Computed values

Calculations on Y₅Pt₂Ag (I4/mcm, tetragonal) with r²SCAN yield an E_f of -0.80 eV atom⁻¹.

With r²SCAN, we obtain for ScGeO (P4/nmm) an E_f of -2.25 eV atom⁻¹.

With r2SCAN+U, we obtain for Ba₂Cu₃CmO₆ (P4/mmm, tetragonal) an E_f of -2.12 eV atom⁻¹.

With r²SCAN, we obtain for Pt₄Cu₃Si (I4/mmm, tetragonal) an E_f of -0.36 eV atom⁻¹.